Computed values

r2SCAN+U gives cobaltous chromate (Cmcm, No. 63) an electrons per atom (filled shells, Co 3d) of 7.1, a band centre from the valence band top (filled shells, Co 3d) of -2.69 eV, an electrons per atom (filled shells, Cr 3d) of 3.9, a band centre from the valence band top (filled shells, Cr 3d) of -4.54 eV, an electrons per atom (filled shells, O 2p) of 4.8 and a band centre from the valence band top (filled shells, O 2p) of -3.33 eV.
DFT (r2SCAN) predicts that YPdPtAu (Pmmm) has an electrons per atom (filled shells, Y 4d) of 2.1, a band centre from the Fermi level (filled shells, Y 4d) of -4.07 eV, an electrons per atom (filled shells, Pd 4d) of 9.3, a band centre from the Fermi level (filled shells, Pd 4d) of -3.55 eV, an electrons per atom (filled shells, Pt 5d) of 9.1 and a band centre from the Fermi level (filled shells, Pt 5d) of -3.67 eV.
DFT (r2SCAN) predicts that RhPd2In3 (P4/mmm, No. 123) has an electrons per atom (filled shells, Rh 4d) of 8.5, a band centre from the Fermi level (filled shells, Rh 4d) of -2.52 eV, an electrons per atom (filled shells, Pd 4d) of 9.4, a band centre from the Fermi level (filled shells, Pd 4d) of -3.39 eV, an electrons per atom (filled shells, In 5s) of 1.0 and a band centre from the Fermi level (filled shells, In 5s) of -6.94 eV.
r2SCAN+rVV10 gives NaAlI4 (Pnma) an electrons per atom (filled shells, Al 3p) of 1.8, an electrons per atom (filled shells, I 5p) of 5.3 and a band centre from the valence band top (filled shells, I 5p) of -1.36 eV.
DFT (r2SCAN) gives MgTi3Zn4 (Pmmm, No. 47) an electrons per atom (filled shells, Ti 3d) of 3.2, a band centre from the Fermi level (filled shells, Ti 3d) of -1.48 eV, an electrons per atom (filled shells, Zn 3d) of 9.9 and a band centre from the Fermi level (filled shells, Zn 3d) of -7.48 eV.
DFT (r2SCAN) gives Fe2P3Se (Pm, No. 6) an electrons per atom (filled shells, Fe 3d) of 7.0, a band centre from the Fermi level (filled shells, Fe 3d) of -1.99 eV, an electrons per atom (filled shells, P 3p) of 3.4, a band centre from the Fermi level (filled shells, P 3p) of -3.99 eV, an electrons per atom (filled shells, Se 4p) of 4.2 and a band centre from the Fermi level (filled shells, Se 4p) of -4.83 eV.
DFT (r2SCAN) predicts that AcPdSi3 (I4mm, No. 107) has an electrons per atom (filled shells, Ac 6d) of 2.3, a band centre from the Fermi level (filled shells, Ac 6d) of -3.84 eV, an electrons per atom (filled shells, Ac 5f) of 0.6, a band centre from the Fermi level (filled shells, Ac 5f) of -3.57 eV, an electrons per atom (filled shells, Pd 4d) of 9.2 and a band centre from the Fermi level (filled shells, Pd 4d) of -4.29 eV.
r2SCAN+U gives Ba3Y2NpO9 (Immm, No. 71) an electrons per atom (filled shells, Ba 5p) of 5.9, a band centre from the valence band top (filled shells, Ba 5p) of -11.61 eV, an electrons per atom (filled shells, Y 4d) of 1.3, a band centre from the valence band top (filled shells, Y 4d) of -2.45 eV, an electrons per atom (filled shells, Np 6d) of 1.8 and a band centre from the valence band top (filled shells, Np 6d) of -3.64 eV.
r2SCAN+rVV10 gives Rb4P21I (Cmcm) an electrons per atom (filled shells, Rb 4p) of 6.0, a band centre from the valence band top (filled shells, Rb 4p) of -10.92 eV, an electrons per atom (filled shells, P 3p) of 3.4, an electrons per atom (filled shells, I 5p) of 5.7 and a band centre from the valence band top (filled shells, I 5p) of -1.81 eV.
DFT (r2SCAN) gives YIr2Si4 (Pnma, No. 62) an electrons per atom (filled shells, Y 4d) of 2.5, a band centre from the Fermi level (filled shells, Y 4d) of -3.71 eV, an electrons per atom (filled shells, Ir 5d) of 8.1, a band centre from the Fermi level (filled shells, Ir 5d) of -4.02 eV, an electrons per atom (filled shells, Si 3p) of 2.7 and a band centre from the Fermi level (filled shells, Si 3p) of -4.46 eV.
r2SCAN+U+rVV10 predicts that Cs2CoCl4 (Pnma) has an electrons per atom (filled shells, Cs 5p) of 6.0, a band centre from the valence band top (filled shells, Cs 5p) of -6.43 eV, an electrons per atom (filled shells, Co 3d) of 7.2, a band centre from the valence band top (filled shells, Co 3d) of -2.68 eV, an electrons per atom (filled shells, Cl 3p) of 5.7 and a band centre from the valence band top (filled shells, Cl 3p) of -1.58 eV.
r2SCAN+rVV10 predicts that C7H8BBrO3 (P-1) has an electrons per atom (filled shells, C 2p) of 2.8, a band centre from the valence band top (filled shells, C 2p) of -4.91 eV, an electrons per atom (filled shells, H 1s) of 0.6, a band centre from the valence band top (filled shells, H 1s) of -5.95 eV, an electrons per atom (filled shells, B 2p) of 1.3 and a band centre from the valence band top (filled shells, B 2p) of -5.37 eV.
r2SCAN+rVV10 predicts that C16H14N4O6 (C2/c, No. 15) has an electrons per atom (filled shells, C 2p) of 2.4, a band centre from the valence band top (filled shells, C 2p) of -6.19 eV, an electrons per atom (filled shells, H 1s) of 0.6, a band centre from the valence band top (filled shells, H 1s) of -7.73 eV, an electrons per atom (filled shells, O 2p) of 4.7 and a band centre from the valence band top (filled shells, O 2p) of -4.18 eV.
r2SCAN+rVV10 gives TlPa2S5 (I4/mcm, No. 140) an electrons per atom (filled shells, S 3p) of 4.3 and a band centre from the valence band top (filled shells, S 3p) of -2.85 eV.
DFT (r2SCAN) gives Sm3Si2O8Cl (Pnma, No. 62) an electrons per atom (filled shells, Sm 5d) of 1.2, a band centre from the valence band top (filled shells, Sm 5d) of -2.83 eV, an electrons per atom (filled shells, Si 3p) of 0.9, a band centre from the valence band top (filled shells, Si 3p) of -3.80 eV, an electrons per atom (filled shells, O 2p) of 5.0 and a band centre from the valence band top (filled shells, O 2p) of -2.21 eV.
DFT (r2SCAN) gives Mg5PtAu2 (Pbam, No. 55) an electrons per atom (filled shells, Pt 5d) of 9.5, a band centre from the Fermi level (filled shells, Pt 5d) of -3.27 eV, an electrons per atom (filled shells, Au 5d) of 9.8 and a band centre from the Fermi level (filled shells, Au 5d) of -5.13 eV.
DFT (r2SCAN) gives HfZr5In4 (P4/mmm, No. 123) an electrons per atom (filled shells, Hf 5d) of 2.9, a band centre from the Fermi level (filled shells, Hf 5d) of -1.49 eV, an electrons per atom (filled shells, Zr 4d) of 3.1, a band centre from the Fermi level (filled shells, Zr 4d) of -1.52 eV, an electrons per atom (filled shells, In 5s) of 1.1 and a band centre from the Fermi level (filled shells, In 5s) of -6.13 eV.
DFT (r2SCAN) gives Ca8Sb4H2O (I4/mmm, No. 139) an electrons per atom (filled shells, H 1s) of 1.7 and a band centre from the valence band top (filled shells, H 1s) of -4.27 eV.
DFT (r2SCAN) predicts that TlUTeO6 (Imma, No. 74) has an electrons per atom (filled shells, U 5f) of 2.6, a band centre from the valence band top (filled shells, U 5f) of -2.07 eV, an electrons per atom (filled shells, Te 5s) of 0.6, a band centre from the valence band top (filled shells, Te 5s) of -11.03 eV, an electrons per atom (filled shells, Te 5p) of 1.2 and a band centre from the valence band top (filled shells, Te 5p) of -7.11 eV.
r2SCAN+rVV10 predicts that C4N4S4Cl2 (Pbca, No. 61) has an electrons per atom (filled shells, Cl 3p) of 5.0 and a band centre from the valence band top (filled shells, Cl 3p) of -4.39 eV.
r2SCAN+rVV10 gives K3Bi2ScTe6 (C2/m) an electrons per atom (filled shells, K 3p) of 6.0, a band centre from the valence band top (filled shells, K 3p) of -13.75 eV, an electrons per atom (filled shells, Bi 6s) of 2.0, a band centre from the valence band top (filled shells, Bi 6s) of -10.26 eV, an electrons per atom (filled shells, Bi 6p) of 2.5 and an electrons per atom (filled shells, Sc 3d) of 1.6.
r2SCAN+rVV10 predicts that Tl2UO2S2 (C2/m, No. 12) has an electrons per atom (filled shells, Tl 6s) of 1.8, a band centre from the valence band top (filled shells, Tl 6s) of -3.65 eV, an electrons per atom (filled shells, Tl 6p) of 0.7, a band centre from the valence band top (filled shells, Tl 6p) of -3.58 eV, an electrons per atom (filled shells, U 6d) of 2.3 and a band centre from the valence band top (filled shells, U 6d) of -4.36 eV.
r2SCAN+rVV10 gives C6H3Br3N2 (Pca21) an electrons per atom (filled shells, Br 4p) of 4.9 and a band centre from the valence band top (filled shells, Br 4p) of -2.99 eV.
r2SCAN+rVV10 predicts that LiTl2U2S6 (C2/m, No. 12) has an electrons per atom (filled shells, S 3p) of 4.5 and a band centre from the Fermi level (filled shells, S 3p) of -2.91 eV.